{"formula": "ZrPdAs", "sg": "P31m", "case": "Ti at the Zr position, 1-in-9 replacement", "xc": "r²SCAN+SOC", "density of states within about 0.4 eV of the Fermi level [states/eV per atom]": 0.597}
{"formula": "Ti7Nb3", "sg": "C2/m", "xc": "PET-OMat-S (machine-learned potential)", "energy of formation [eV per atom]": 0.06}
{"formula": "AgCo2NiF8", "case": "slab model of the (010) surface, ≈10-Å-thick layer with the outermost F substituted by Cl, indices in the ordered crystal's lattice basis", "xc": "PBEsol+DMFT", "largest lasting moment of a d shell in the paramagnet [μB]": 2.906, "largest instantaneous moment of a d shell [μB]": 2.922}
{"formula": "NiWO4", "sg": "P2_1/c", "case": "(001) surface plane, 10.0 Å thick film", "xc": "PBEsol", "net moment [μB per atom]": 0.33}
{"formula": "RuFeSi", "sg": "Cmcm", "case": "Co substituting for Fe, 25% Co", "xc": "LDA", "density of states within about 0.4 eV of the Fermi level [states/eV per atom]": 1.008, "spin polarisation near the Fermi level [%]": -19.04, "net spin moment of the cell [μB]": 5.876, "largest spin moment on one atom [μB]": 1.552}
{"formula": "La5InSc2O12", "sg": "P1", "xc": "HSE06", "density [g/cm³]": 5.746, "mean distance to the nearest neighbour [Å]": 2.196, "lattice constant a [Å]": 6.758, "lattice constant b [Å]": 6.834, "lattice constant c [Å]": 6.848, "mean distance from In to its 6 nearest neighbours [Å]": 2.261}
{"formula": "M'-type LuTaO4", "case": "Hf at the Lu position, 1-in-4 replacement", "xc": "r2SCAN", "net spin moment of the cell [μB]": 1}
{"formula": "MnCo5Ga4", "sg": "P4/mmm", "case": "(101) surface, 11.1 Å film", "xc": "PBEsol", "net moment [μB per atom]": 0.61}
{"formula": "InGaO3 II", "case": "Ir at the Ga position, 1-in-6 replacement", "xc": "PBEsol", "remark": "doubtful: the moment doesn't fit the electron count, so bands are partly filled on this k-mesh", "net spin moment of the cell [μB]": 1.5, "largest spin moment on one atom [μB]": 0.738}
{"formula": "Al3GaSe6", "sg": "Cm", "xc": "PET-MAD-S 1.6 (machine-learned potential)", "bulk modulus [GPa]": 28}
{"formula": "monoclinic Sc2O3", "case": "Pt at the Sc position (site 3 of 3), 1-in-12 replacement", "xc": "vdW-DF-cx", "net spin moment of the cell [μB]": 1, "largest spin moment on one atom [μB]": 0.537}
{"formula": "Pb3SSeTe", "sg": "P3m1", "case": "As at the Se position (site 2 of 2), 1-in-6 replacement", "xc": "HSE06", "remark": "doubtful: it includes the strain energy of another functional's geometry", "substitution energy [eV]": 1.82}